First-principles data

Task: estimate the DFT (r2SCAN) result for TmHo₂CeN₄ (P2/m, #10).
Answer: net magnetic moment excluding the Ho and Tm 4f moments 0.53 μB per formula unit, μ₀M without Ho and Tm 4f moments 0.053 T and spin polarization at the Fermi level in percent, excluding the 4f moments of Ho and Tm 69